Simulation summary

We ran transition-state theory on r2SCAN+rVV10 on an isolated W adatom on a pseudomorphic Zn monolayer on Cu(100) (remark: not checked against measurements; the adatom is metastable, as it's lower once it enters or rearranges the surface; functionals disagree on its spin; the added element's arrangement is assumed; the prefactor is assumed, and may be tenfold off) and found that its rate per path of exchange with a surface atom (25 °C) is 3.7e+10 s⁻¹ and its rate per path of exchange with a surface atom (100 °C) is 8.3e+10 s⁻¹. When a single Mo adatom on Mo(110) with Sn in a quarter of its top layer is calculated with transition-state theory on r2SCAN+rVV10 (remark: not checked against measurements; the added element's arrangement is assumed; the prefactor is assumed, and may be tenfold off), the rate per path of exchange with a surface atom (25 °C) is 1e-23 s⁻¹, the rate per path of exchange with a surface atom (100 °C) is 1.5e-16 s⁻¹, the rate per path of exchange with a surface atom (250 °C) is 2.1e-08 s⁻¹ and the rate per path of exchange with a surface atom (400 °C) is 0.00069 s⁻¹.